First-principles data

TaNbW5Mo (R3m, #160), biaxial ε∥ = -1.6%, (0001) plane by r2SCAN meta-GGA (remark: doubtful) -> density of states N(E) averaged over approximately EF ± 0.2 eV 0.367 states/eV per atom
CrF2 (P21/c) by PBE+D3(BJ) -> net spin moment 1.33 μB per atom